Computed values

crystal, functional, D [MHz], rhombic zero-field splitting parameter E [MHz]
"NV⁻ in 3C-SiC with back C at (−2, +2, 0)% strain", "PBE (216 sites)", 1016, 176